First-principles data

Formula; Symmetry; Theory; Result
hexagonal RbMo3S3; P6_3/m; r2SCAN; "CIELAB lightness L* 66; CIELAB a* 0.00; b* coordinate in CIELAB colour space -10; chroma in the CIE L*a*b* colour space 10"
triclinic SrZnF6; P-1; r2SCAN; "zinc 3d occupation number per atom 9.9; barycentre of the filled part of the Zn 3d band referenced to the valence band edge Ev -3.41 eV; fluorine 2p occupation number per atom 5.5; barycentre of the filled part of the F 2p band referenced to the valence band edge Ev -2.61 eV"
orthorhombic HfMnAs; Pnma; r2SCAN; "Drude plasma energy ħΩ_p 2.49 eV; root mean square (RMS) electron velocity on the Fermi surface 2.55 ×10⁵ m/s; ρλ 21.4 ×10⁻¹⁶ Ω m²; min. plasma freq. 2.42 eV; maximum plasma frequency 2.61 eV; ρλ product along the best axis 20.5 ×10⁻¹⁶ Ω m²"
MgZnGa4; Pmmm; r2SCAN; "zinc 3d density of states at the Fermi energy per eV per zinc atom 0.011; gallium 4s density of states at the Fermi energy per eV per gallium atom 0.11; gallium 4p density of states at the Fermi energy per eV per gallium atom 0.31"
rhombohedral La3Ni2RhPt6; R-3m; r2SCAN; "mean La Bader volume 19.7 Å^3; mean Ni Bader volume 12.0 Å^3; mean Rh Bader volume 18.0 Å^3; mean Pt Bader volume 19.7 Å^3"
Ca3Pt3Cu; Cmcm; r2SCAN; incompressibility 81 GPa
Au2ZnIn2; Pmmn; r2SCAN; "CIELAB lightness L* 86; CIELAB a* 4; b* coordinate in CIELAB colour space 0.00; chroma in the CIE L*a*b* colour space 4"
orthorhombic InSe2; Cmcm; HSE06; calculated Eg 0.00 eV
delta-NiIn; Pm-3m; r2SCAN; "avg. Bader charge (Ni) -0.36 e; avg. Bader charge (In) 0.36 e"
La4Ga3; R-3; r2SCAN; "CIELAB lightness L* 83; CIELAB a* -2; b* coordinate in CIELAB colour space 1; chroma in the CIE L*a*b* colour space 2"
monoclinic La2NiAuZn; P2_1/m; r2SCAN; "real part of the dielectric constant at a wavelength of 633 nm -2.9; ε2 at 633 nm 18"
tetragonal Ba5MgZn4; P4/mmm; r2SCAN; ΔHf -0.14 eV/atom
orthorhombic Sr4NiSn8; Pmm2; r2SCAN; "nickel 3d occupation number per atom 9.0; band center ε_3d − EF of occupied Ni states -1.97 eV; tin 5s occupation number per atom 1.6; band center ε_5s − EF of occupied Sn states -7.08 eV; tin 5p occupation number per atom 3.0; band center ε_5p − EF of occupied Sn states -2.42 eV"
Mg2Ir5B2P; P4/mbm; r2SCAN; ΔHf -0.53 eV/atom
orthorhombic AlS (aluminium monosulfide); Pnnm; r2SCAN; r2SCAN band gap before spin-orbit correction 2.12 eV
tetragonal Ag2GaAlO4; I-4; r2SCAN; "C11 157 GPa; C12 121 GPa; C13 106 GPa; C33 125 GPa; C44 18.3 GPa; C66 39.8 GPa"